DFT results

(211)-oriented ErNiIr surface in Imma, spin polarization neglected / r2SCAN / electron work function 3.80 eV
YSc2N3 in P-3m1 / r2SCAN+rVV10 / formation energy -2.13 eV/atom
Mg3Ag7In2 in I4/mmm, elements: Ag and Mg / r2SCAN / minimum Ag/Mg site-exchange energy 0.13 eV
TiMo7 in P4/mmm, (102) surface / r2SCAN / surface energy per unit area 3.13 J/m^2
(211)-oriented Th2Tl surface in I4/mcm / PBEsol / surface energy per unit area 1.14 J/m^2
Ba2Y2O5 in C2/m, Co at an interstitial site (Co_i) / r2SCAN, against HSE06's band edges / deepest defect transition level, from the nearer of the VBM and CBM 2.13 eV
Cs2HfF6 in P-3m1 / r2SCAN / D_calc 5.27 g/cm^3 / formation energy ΔEcp relative to the most competing phases -43 meV/atom / cohesive energy (E_coh) 5.17 eV/atom
CdI2-type PtO2, N incorporated on the O sublattice (N_O) / r2SCAN+rVV10, against HSE06's band edges / deepest defect transition level, from the nearer of the VBM and CBM 1.17 eV / donor CTL below the CB minimum 2.37 eV / acceptor ionization energy ΔEA from the valence band edge 1.80 eV / classical capture barrier 1.87 eV / acceptor-related emission peak energy 1.50 eV
alpha-LiAlO2 / HSE06 / calculated smallest direct gap 8.56 eV
ErAgSn2 in P4/mmm, (211) surface / r2SCAN+rVV10 / electron work function 3.95 eV
(310)-oriented Zr4HO surface in I4_1md / r2SCAN / surface energy per unit area 1.93 J/m^2
CaZrV2O8 in I-4 / r2SCAN / magnetization M 0.00 μ_B/atom
Pr3AsS5Cl2 in Cc / r2SCAN+rVV10 / formation energy -2.03 eV/atom
AgZn2InS4 in I-4 / HSE06 / magnetization M 0.00 μ_B/atom
Ag3Cu3P2S8 in P1, Fe incorporated on the Ag sublattice (Fe_Ag) / r2SCAN, against HSE06's band edges / donor CTL below the CB minimum 1.27 eV / acceptor ionization energy ΔEA from the valence band edge 2.32 eV / deepest defect transition level, from the nearer of the VBM and CBM 1.06 eV
La6CoPb2 in Fm-3m / r2SCAN / magnetization M 0.00 μ_B/atom
HgBe26Se27 in F-43m / r2SCAN / D_calc 4.47 g/cm^3 / formation energy ΔEcp relative to the most competing phases 17 meV/atom / cohesive energy (E_coh) 4.00 eV/atom
Cu3TaTe2S2 in Cmm2 / r2SCAN / D_calc 6.09 g/cm^3 / formation energy ΔEcp relative to the most competing phases 5 meV/atom / cohesive energy (E_coh) 4.28 eV/atom
Zr9Ta9C14 in C2/m, spin polarization neglected / r2SCAN / formation energy -0.86 eV/atom
monoclinic HfO2 / r2SCAN / optical dielectric constant 4.54 / min ω_opt(Γ) 112 cm-1 / highest Γ-point phonon frequency including LO–TO splitting 804 cm-1 [lab value: HfO2 (phase not stated): electronic permittivity = 4 (from refractive index squared)]
YZr2N3 in I4/mmm, B at an interstitial site (B_i) / r2SCAN / binding energy Eb of one inserted B atom -3.41 eV / effective volume of one added boron atom 14.9 Å3 / change in total magnetic moment of the cell on adding one B atom 0.00 μB
KLiZnP2O7 in P2_1/c / r2SCAN / bulk modulus K 47 GPa
Ca4ZrTi3Si4O20 in P-1 / r2SCAN / D_calc 3.64 g/cm^3 / formation energy ΔEcp relative to the most competing phases 6 meV/atom / cohesive energy (E_coh) 6.59 eV/atom
Pt2SnSb2Te in P21 / r2SCAN / bulk modulus K 107 GPa